Within r2SCAN+rVV10, polar orthorhombic (Pca21) ZrO2 with Sc on 6.25% of the cation sites and Nb on 6.25% of the cation sites (stress-free, one quasi-random Zr28Sc2Nb2O64 cell) is found to have a mean Born effective charge of Sc of 4.07 e, a mean Born effective charge of Zr of 5.39 e, a mean Born effective charge of Nb of 6.25 e and a mean Born effective charge of O of -2.68 e.